Task: estimate the r2SCAN result for CsHSeO4 [P21/c].
Answer: K0 16 GPa

Task: estimate the r2SCAN+rVV10 result for NdNiGe3 [Cmmm] (remark: 4f moments left out).
Answer: net magnetic moment μ 0.00 Bohr magnetons per atom